chalcopyrite MgSiAs2, temperature: 300, mass of: As, mass: 31.0; Boltzmann equation in the hybrid HSE06, with As's mass set to 31; average κL at room temperature (HSE06 BTE, one element's mass modified) 21.35 W/mK; phonon thermal conductivity κph in the best heat-conducting direction at room temperature from HSE06 Boltzmann transport, with the mass of one atomic species altered 21.40 W/mK; smallest principal value of the HSE06 BTE lattice thermal conductivity tensor at room temperature with the mass of one element artificially altered 21.25 W/mK; κph along the most conductive direction divided by κph along the least conductive at room temperature (Peierls–Boltzmann equation, HSE06, one element's mass artificially changed) 1.01; average κL without isotope scattering at room temperature (HSE06 BTE, one element's mass modified) 21.79 W/mK; average phonon linewidth-to-frequency ratio at room temperature from the HSE06 Boltzmann transport equation with the mass of one element altered 0.67 %
MgNi4O8 (R-3m), temperature: 300, mass of: Mg, mass: 200.0; Boltzmann equation in the hybrid HSE06, with Mg's mass set to 200 (remark: without scattering by spins, k-mesh untested); average κL at room temperature (HSE06 BTE, one element's mass modified) 18.61 W/mK; phonon thermal conductivity κph in the best heat-conducting direction at room temperature from HSE06 Boltzmann transport, with the mass of one atomic species altered 24.43 W/mK; smallest principal value of the HSE06 BTE lattice thermal conductivity tensor at room temperature with the mass of one element artificially altered 6.98 W/mK; κph along the most conductive direction divided by κph along the least conductive at room temperature (Peierls–Boltzmann equation, HSE06, one element's mass artificially changed) 3.50; average κL without isotope scattering at room temperature (HSE06 BTE, one element's mass modified) 19.85 W/mK; lattice thermal conductivity along the a axis at room temperature from the Boltzmann transport equation using HSE06, with the mass of one element altered 24.43 W/mK
ilmenite-type MgSnO3, temperature: 300, mass of: Mg, mass: 65.4; Boltzmann equation in the hybrid HSE06, with Mg's mass set to 65.4; average κL at room temperature (HSE06 BTE, one element's mass modified) 11.30 W/mK; phonon thermal conductivity κph in the best heat-conducting direction at room temperature from HSE06 Boltzmann transport, with the mass of one atomic species altered 11.67 W/mK; smallest principal value of the HSE06 BTE lattice thermal conductivity tensor at room temperature with the mass of one element artificially altered 10.57 W/mK; κph along the most conductive direction divided by κph along the least conductive at room temperature (Peierls–Boltzmann equation, HSE06, one element's mass artificially changed) 1.10; average κL without isotope scattering at room temperature (HSE06 BTE, one element's mass modified) 11.53 W/mK; average phonon linewidth-to-frequency ratio at room temperature from the HSE06 Boltzmann transport equation with the mass of one element altered 1.64 %
pseudowollastonite-type SrSiO3, temperature: 300, mass of: Sr, mass: 40.1; Boltzmann equation in the hybrid HSE06, with Sr's mass set to 40.1; average κL at room temperature (HSE06 BTE, one element's mass modified) 2.81 W/mK; phonon thermal conductivity κph in the best heat-conducting direction at room temperature from HSE06 Boltzmann transport, with the mass of one atomic species altered 3.42 W/mK; smallest principal value of the HSE06 BTE lattice thermal conductivity tensor at room temperature with the mass of one element artificially altered 2.49 W/mK; κph along the most conductive direction divided by κph along the least conductive at room temperature (Peierls–Boltzmann equation, HSE06, one element's mass artificially changed) 1.37; average κL without isotope scattering at room temperature (HSE06 BTE, one element's mass modified) 2.82 W/mK; average phonon linewidth-to-frequency ratio at room temperature from the HSE06 Boltzmann transport equation with the mass of one element altered 2.78 %